* GaNi₂Y₂ (space group Immm): PBEsol+DMFT largest paramagnetic-state d-shell local moment at long times 0.051 μ_B, maximum instantaneous local moment of a d shell 1.010 μ_B, quasiparticle mass renormalization 1.159
* H₆Li₄Ru (space group R3̄c): PBEsol+DMFT largest paramagnetic-state d-shell local moment at long times 0.000 μ_B, maximum instantaneous local moment of a d shell 1.164 μ_B
* La₂NiPdSb₂ (space group P6̄m2): PBEsol+DMFT largest paramagnetic-state d-shell local moment at long times 0.051 μ_B, maximum instantaneous local moment of a d shell 0.965 μ_B, quasiparticle mass renormalization 1.063
* ordered Hf₀.₇₅Ti₀.₂₅O₂ (space group P4̄3m): PBEsol+DMFT largest paramagnetic-state d-shell local moment at long times 0.017 μ_B, maximum instantaneous local moment of a d shell 1.178 μ_B
* MnNiSTe (space group R3m), neutral Ni_{S}, 28-atom cell: PBEsol+DMFT largest paramagnetic-state d-shell local moment at long times 4.029 μ_B, maximum instantaneous local moment of a d shell 4.122 μ_B
* Fe2Pd7 (space group Fmmm): PBEsol+DMFT largest paramagnetic-state d-shell local moment at long times 3.028 μ_B, maximum instantaneous local moment of a d shell 3.133 μ_B
* Co₃Fe₂, (0001)-oriented film, about 10 Å thick ({111} on the underlying cubic axes), with Ru for the outermost Fe: PBEsol+DMFT largest paramagnetic-state d-shell local moment at long times 0.520 μ_B, maximum instantaneous local moment of a d shell 1.590 μ_B, quasiparticle mass renormalization 1.671
* CoCuP (space group P4/nmm): PBEsol+DMFT largest paramagnetic-state d-shell local moment at long times 0.147 μ_B, maximum instantaneous local moment of a d shell 1.376 μ_B, quasiparticle mass renormalization 1.274
* AuMn₂S₄ (space group Fd3̄m), Ag_{Au}, 1 in 4: PBEsol+DMFT largest paramagnetic-state d-shell local moment at long times 2.684 μ_B, maximum instantaneous local moment of a d shell 3.018 μ_B
* Cr3PtN (space group Pm-3m), S substituting for N, 1 in 8: PBEsol+DMFT largest paramagnetic-state d-shell local moment at long times 1.135 μ_B, maximum instantaneous local moment of a d shell 2.349 μ_B
* InPd₂Y₂, (100)-oriented film, about 8 Å thick, with Pt for the outermost Pd: PBEsol+DMFT largest paramagnetic-state d-shell local moment at long times 0.022 μ_B, maximum instantaneous local moment of a d shell 0.758 μ_B, quasiparticle mass renormalization 1.002
* (110)-oriented CoRh₄ surface (space group I4/m), 4.2 Å film: PBEsol+DMFT largest paramagnetic-state d-shell local moment at long times 1.465 μ_B, maximum instantaneous local moment of a d shell 1.899 μ_B, quasiparticle mass renormalization 2.210
* ordered TaW₀.₅Mo₀.₅N₂ (space group P2/m), Hf_{Ta} (site 2 of 2), 1 in 8: PBEsol+DMFT largest paramagnetic-state d-shell local moment at long times 0.085 μ_B, maximum instantaneous local moment of a d shell 1.643 μ_B
* Al₅Co (space group I4/mcm), neutral Coᵢ, 24-atom cell: PBEsol+DMFT largest paramagnetic-state d-shell local moment at long times 0.083 μ_B, maximum instantaneous local moment of a d shell 1.311 μ_B
* CoFe₂Mn₂ (space group I4/mmm), neutral Bᵢ, 25-atom cell: PBEsol+DMFT largest paramagnetic-state d-shell local moment at long times 2.227 μ_B, maximum instantaneous local moment of a d shell 2.858 μ_B
* Na2PbMnBr6 (space group R3), neutral Na vacancy (site 2 of 2), 30-atom cell: PBEsol+DMFT largest paramagnetic-state d-shell local moment at long times 4.863 μ_B, maximum instantaneous local moment of a d shell 4.877 μ_B
* MnNa₂O₇P₂ (space group P1̄), Mg_{Na} (5-fold site), 1 in 8: PBEsol+DMFT largest paramagnetic-state d-shell local moment at long times 4.884 μ_B, maximum instantaneous local moment of a d shell 4.895 μ_B
* Rh3CoAl4 (space group P4/mmm), Zn substituting for Al (8-fold site), 1 in 16: PBEsol+DMFT largest paramagnetic-state d-shell local moment at long times 0.225 μ_B, maximum instantaneous local moment of a d shell 1.348 μ_B
* AsFeO₆Sr₂ (space group I4/m): PBEsol+DMFT (remark: not the ground state) largest paramagnetic-state d-shell local moment at long times 4.657 μ_B, maximum instantaneous local moment of a d shell 4.690 μ_B
* NbWV2S8 (space group P3m1): PBEsol+DMFT largest paramagnetic-state d-shell local moment at long times 0.530 μ_B, maximum instantaneous local moment of a d shell 1.828 μ_B
* Ge₃NiY₂ (space group P6/mmm): PBEsol+DMFT largest paramagnetic-state d-shell local moment at long times 0.048 μ_B, maximum instantaneous local moment of a d shell 0.970 μ_B, quasiparticle mass renormalization 1.064
* C₅Cr₂Hf₂Nb (space group R3m), neutral V_{Hf} (site 2 of 2), 40-atom cell: PBEsol+DMFT largest paramagnetic-state d-shell local moment at long times 1.367 μ_B, maximum instantaneous local moment of a d shell 2.276 μ_B
* Hf2CrN3 (space group I4/mmm), (001) surface, 13.1 Å film: PBEsol+DMFT largest paramagnetic-state d-shell local moment at long times 2.835 μ_B, maximum instantaneous local moment of a d shell 3.179 μ_B
* MnTe (space group I4̄m2), Se_{Te}, 1 in 16: PBEsol+DMFT largest paramagnetic-state d-shell local moment at long times 4.753 μ_B, maximum instantaneous local moment of a d shell 4.778 μ_B